DFT results

Task: estimate the r2SCAN result for CoSn2 (Cmce).
Answer: enthalpy of formation 0.1 eV atom⁻¹

Q: What does r2SCAN give for tetragonal diruthenium trisilicide?
A: The dE_g/dP is 0.1 meV/GPa, the calculated dE_g/d ln V is -0.03 eV, the calculated hydrostatic deformation potential of the lowest direct gap (dE/d ln V) is -0.03 eV and the K is 216 GPa.

Task: estimate the r2SCAN+rVV10 result for AgInAlSe4 (I-4).
Answer: DOS(E_F) 0.89 per eV per atom

Task: estimate the r2SCAN+rVV10 result for AgScTe2 (P-3m1).
Answer: shear modulus 22.8 GPa, Young's modulus (Y) 60.8 GPa, lateral contraction ratio ν 0.33, density 6.51 g/cc, K 60.0 GPa and universal anisotropy 0.10

Task: estimate the r2SCAN result for Cs2NbF7 (C2/c).
Answer: V_zz(Cs) 6.86 ×10²¹ V/m², EFG asymmetry (Cs) 0.68, abs(C_Q) for Cs 0.569 MHz, maximum cesium nuclear quadrupole resonance (NQR) frequency 0.116 MHz, V_zz(Nb) -7.72 ×10²¹ V/m² and EFG asymmetry (Nb) 0.90

Task: estimate the r2SCAN result for YTiAs (I4/mmm).
Answer: total magnetic moment per atom 0.0 μB/atom

Task: estimate the HSE06 result for CaFe2Ti2(PO4)6 (R3).
Answer: calculated smallest direct gap 1.07 eV

Task: estimate the r2SCAN result for Gd2Cu2In (P4/mbm).
Answer: abs(C_Q) for Cu 23.7 MHz, maximum copper nuclear quadrupole resonance (NQR) frequency 12.4 MHz, V_zz(In) 9.01 ×10²¹ V/m², EFG asymmetry (In) 0.00, abs(C_Q) for In 168 MHz and maximum indium nuclear quadrupole resonance (NQR) frequency 28.0 MHz

Q: What does r2SCAN give for CuTa2O6 (copper(II) tantalate) (P-1)?
A: The electron effective mass at 9° from the b axis is 2.6 m0 and the m_n* at 9° to the bc-plane normal is 30 m0.

Task: estimate the HSE06 result for Tl3PbIn3Br8 (R-3m).
Answer: calculated energy band gap 2.2 eV

Q: What does r2SCAN+U+rVV10 give for VBr2 (vanadium dibromide) (P-3m1)?
A: The V–Br nearest-neighbor distance is 2.65 Å.

Task: estimate the r2SCAN shifted to the HSE06 gap result for Cs2Ac2Ti3O10 (I4/mmm).
Answer: refractive index in the long-wavelength limit 2.09, optical dielectric constant 4.39, optical constant n at 589 nm 2.15, double refraction at long wavelengths 0.048, birefringence Δn at 589 nm 0.046 and Abbe number V_d 27

Task: estimate the r2SCAN+U result for CaCuMg6O8 (P4/mmm).
Answer: free-carrier plasma energy without interband screening 1.29 eV, unscreened plasma energy (minimum over polarisation directions) 0.17 eV, lowest plasmon energy ħω_pl 19.83 eV, interband absorption onset energy 0.63 eV, opaque-surface solar absorptance α_sol 90 % and fraction of daylight transmitted by a 10-nm-thick film 95 %

Q: What does r2SCAN+rVV10 give for Ra2H2S (P-3m1)?
A: The V/N is 28 Å³/atom.

Q: What does r2SCAN give for HoSnGe (Cmcm)?
A: The stiffness coefficient c44 is 43.7 GPa, the stiffness coefficient c55 is 76.8 GPa and the stiffness coefficient c66 is 50.5 GPa.

Q: What does r2SCAN give for BaMgPdZn2 (Imm2)?
A: The reflectivity for light of wavelength 450 nm is 61 %, the reflectivity for light of wavelength 550 nm is 66 %, the reflectivity for light of wavelength 633 nm is 68 % and the reflectivity for light of wavelength 650 nm is 70 %.

Task: estimate the r2SCAN result for Cs2RbCrH6 (Fm-3m).
Answer: total magnetic moment per atom 0.0 μB/atom

Q: What does r2SCAN give for TiNbSi2As2 (P4mm)?
A: The abs(C_Q) for Nb is 24.7 MHz, the maximum niobium nuclear quadrupole resonance (NQR) frequency is 4.11 MHz, the V_zz(Si) is -4.07 ×10²¹ V/m² and the EFG asymmetry (Si) is 0.12.

Task: estimate the r2SCAN result for Gd2Pt3InGa4 (Cmc21).
Answer: mean Bader charge on gadolinium atoms 1.61 e, mean Bader charge on platinum atoms -1.56 e, mean Bader charge on indium atoms 0.57 e and mean Bader charge on gallium atoms 0.22 e

Task: estimate the r2SCAN result for LaZrSbO6 (P312).
Answer: calculated minimum direct band gap with spin-orbit coupling 3.98 eV

Task: estimate the r2SCAN+rVV10 result for InSbSe2 (R-3m).
Answer: stiffness coefficient c11 85.3 GPa, stiffness coefficient c12 25.1 GPa, stiffness coefficient c13 34.9 GPa, stiffness coefficient c33 50.7 GPa, stiffness coefficient c44 41.5 GPa and stiffness coefficient c14 21.7 GPa

Q: What does r2SCAN + spin-orbit coupling give for YAG (yttrium aluminum garnet)?
A: The energy separation of the spin-split valence bands is 0.00 meV, the valence-band spin-splitting coefficient α is 0.00 eV Å, the magnitude of the conduction-band spin splitting is 0.00 meV and the spin-splitting parameter α of the conduction band is 0.00 eV Å.

Task: estimate the r2SCAN result for LiDySe2 (R-3m).
Answer: enthalpy of formation -2.0 eV atom⁻¹

Task: estimate the r2SCAN result for Sc2GeO5 (C2/c).
Answer: average atomic basin volume of scandium from Bader analysis 8.9 Å³, average atomic basin volume of germanium from Bader analysis 7.5 Å³ and average atomic basin volume of oxygen from Bader analysis 14.9 Å³

Q: What does HSE06 give for C24H22CuN4O8 (P-1)?
A: The max abs(m) in Cu atomic spheres is 0.72 μ_B.

Task: estimate the r2SCAN result for BaAgZnF7 (P21/c).
Answer: electron effective mass along [100] 6.6 m0

Q: What does r2SCAN+rVV10 give for K3PuP2S8 (P2_1/c)?
A: The average atomic basin volume of potassium from Bader analysis is 21.8 Å³, the average atomic basin volume of plutonium from Bader analysis is 20.1 Å³, the average atomic basin volume of phosphorus from Bader analysis is 9.7 Å³ and the average atomic basin volume of sulfur from Bader analysis is 31.1 Å³.

Task: estimate the r2SCAN+rVV10 shifted to the HSE06 gap result for K2TiP2 (Ibam).
Answer: n_a(589 nm) 2.80, refractive index n along [010] at λ = 589 nm 2.73 and refractive index along the c axis at 589 nm 1.69

Q: What does r2SCAN give for Zr2NiAl (P21/m)?
A: The Ni–Al nearest-neighbor distance is 2.55 Å and the Zr–Ni nearest-neighbor distance is 2.59 Å.

Q: What does r2SCAN+U shifted to the HSE06 gap give for MgNb4VO12 (P1)?
A: The calculated absorption threshold measured from the band-gap energy is 0.17 eV, the optical absorption edge at 10 μm⁻¹ (direct transitions only) is 1.72 eV, the coefficient of direct absorption for 589 nm light is 13 per μm and the ideal solar cell efficiency η (thickness L = 0.5 μm, direct absorption) is 27.8 %.

Q: What does r2SCAN+rVV10 give for CuTeSeCl (P2_1/c)?
A: The average atomic basin volume of copper from Bader analysis is 14.6 Å³, the average atomic basin volume of tellurium from Bader analysis is 30.1 Å³, the average atomic basin volume of selenium from Bader analysis is 28.6 Å³ and the average atomic basin volume of chlorine from Bader analysis is 26.5 Å³.

Q: What does r2SCAN give for Sc5Se6 (C2/m)?
A: The L* is 43, the a* coordinate in CIELAB color space is -5, the CIELAB b* (+ yellow, − blue) is -17 and the C* value in CIELAB color space is 18.